Computed values

[r²SCAN+rVV10] free-standing (101) slab of tetragonal (P42/nmc) HfO2 with 6 cation layers, indexed on a 3.6 × 3.6 × 5.2 Å cell, 1×2 cell, bare, doped with 2 La for Hf and 1 O vacancy per 89 Å² cell, dopants in the second cation layer (remark: not checked against measurements; the doped film is only metastable): average effective coordination number of La = 7.85, average bond length d_avg at the La site = 2.436 Å, average Bader charge on the lanthanum atoms = 2.15 e, nearest-neighbor La–La distance = 7.12 Å, shortest La–V_O distance = 4.11 Å, mean Δ(bond vector) far from dopants = 0.03 Å
[r²SCAN-D4/SMD//B3LYP-D4] Si–O bond cleavage in Si(OH)2F-OH by F⁻ in aqueous solution, 3 additional explicit H₂O, etchant at 1 mol L⁻¹, associative reaction path (remark: this method missed its lab check): Gibbs free energy of the reactant complex relative to the separated reactants at 25 °C = -6.1 kJ mol⁻¹, ΔG_TS1 relative to the sum of the isolated reactants (Si–F bond making, T = 25 °C) = 14.8 kJ mol⁻¹, free energy ΔG of the reaction intermediate referenced to infinitely separated reactants (adduct, 25 °C) = -3.3 kJ mol⁻¹, ΔG‡ of the second TS (Si–O scission with H transfer, 25 °C) measured from the separated reactants = 59.2 kJ mol⁻¹, G_rel of the product complex (25 °C, reference: infinitely separated reactants) = -2.2 kJ mol⁻¹
[harmonic transition-state theory on optB88-vdW//rev-vdW-DF2] the reaction MoOCl* → MoCl* + O* on Si-terminated Mo3Si(110) (remark: the same calculation in rev-vdW-DF2 missed its lab check on barriers; no saddle was found on the path): log10 k_f(200 °C) in s⁻¹ = 4.3, log10 k_f(300 °C) in s⁻¹ = 5.9, log10 k_f(400 °C) in s⁻¹ = 7.1, log10 of the reverse reaction rate per site in s⁻¹ at unit coverages and 300 °C = 8.4
[PBE0-D3(BJ)//ωB97X-D3(BJ)] gas-phase dissociative ionization e⁻ + CoCl2(NMe3) → CoCl2 + NMe3⁺ + 2 e⁻ (remark: not checked against measurements): thermodynamic threshold energy at 0 K = 8.86 eV
[ωB97X-D3(BJ)] gaseous InF2I, name: difluoroiodoindium: net atomic charge of indium in the Hirshfeld scheme = 0.76 e, Hirshfeld atomic charge of each F = -0.35 e, net atomic charge of iodine in the Hirshfeld scheme = -0.07 e
[r²SCAN] beta-Ga2O3, Ga-site Hf (Hf_Ga), Ga_oct site, defect charge +1: minimum principal value of the onsite force-constant tensor Φ_ii of the hafnium atom = 20.4 eV/Å², on-site IFC of Hf (intermediate axis) = 26.3 eV/Å², on-site IFC of Hf (stiffest axis) = 29.8 eV/Å²
[CCSD(T)//ωB97X-D3(BJ)] the gas-phase dissociative ionization e⁻ + Si(OH)(OMe)2 → Si(OMe)2 + OH⁺ + 2 e⁻ (remark: not checked against measurements): thermodynamic threshold energy at 0 K = 16.29 eV
[r²SCAN + Boltzmann transport with a constant mean free path] Sr3Rh8B6 (No. 69), r2SCAN-optimized geometry with lattice parameters a < b < c (remark: this method missed its lab check): normal Hall coefficient at 295 K (low field along a, negative for n-type conduction) = 5.88 ×10⁻¹⁰ m³/C, ordinary R_H at 295 K (H ∥ b, low-field limit, negative if electron-like) = 1.85 ×10⁻¹⁰ m³/C, ordinary Hall coefficient R_0 in the low-field limit (T = 295 K, H ∥ c, negative for electrons) = 4.31 ×10⁻¹⁰ m³/C, ordinary ⟨R_H⟩ (295 K, B → 0, orientation average) = 4.01 ×10⁻¹⁰ m³/C
[HSE] amorphous In3GaZn2O8 with an amorphous HfO2 overlayer, O atom (bonded to 1 H at 0.97 Å, 2 Hf at 2.17 to 2.27 Å and 1 Zn at 2.22 Å; bonded to the added H; 1.2 Å into the amorphous HfO2 from the interface) at an O vacancy with added H (charge +1; 0.4 Å into the amorphous HfO2 from the interface) in a stack (remark: one small model of the interface; atoms move off their sites; the passivant doesn't stay bonded at the defect): ground-state IAO charge of O = -0.84 e
[r²SCAN ΔSCF on r²SCAN+rVV10 geometries] hydroxylated hexagonal La2O3(0001), with 10.0 OH per nm², Zr atom (in C9H17N2Zr; bonded to 2 N and 5 C, and to 2 O of the surface) of the adsorbed product of the step O-H* + ZrCp(NMe2)3 → O-Zr(C5H5)(NMe2)2* + HNMe2, coverage 0.83 per nm² (remark: its lab check passed, but had no case like this; one of several forms of this termination; the surface is metastable, as it has a lower form; its calibration, in a metal, may not carry over; the product may have lower forms; a little less sure, as it converged slowly; less sure for a transition metal in a compound): BE(Zr 3d5/2) relative to E_vac of the surface prior to adsorption (single-line experimental calibration) = 184.49 eV
[r²SCAN+rVV10] bare (0001) face of ruthenium, trimethylaluminium adsorbed on a full inhibitor layer of (dimethylamino)trimethylsilane (bound by SiMe3(NMe2) → SiC5H14N* + ½ H2; 1.9 per nm²), less one molecule per cell,, surface cell area 1.57 nm²: shortest distance from the molecule's Al to the surface's Ru = 2.54 Å, precursor Al height relative to the top of the undisturbed layer (highest heavy atom) = -2.6 Å, sum of the Bader net atomic charges over the adsorbed molecule = 0.39 e
[harmonic transition-state theory on RPBE//rev-vdW-DF2] dissociation of cyclic CH(SiCl)CHCHCHCH* into (Cp)* + SiCl* on Ni/Si-terminated NiSi(111) (remark: the saddle has no imaginary mode on a rigid slab): log10 k_f(200 °C) in s⁻¹ = 7.6, log10 k_f(300 °C) in s⁻¹ = 8.5, log10 k_f(400 °C) in s⁻¹ = 9.2, log10 of the reverse reaction rate per site in s⁻¹ at unit coverages and 300 °C = 0.1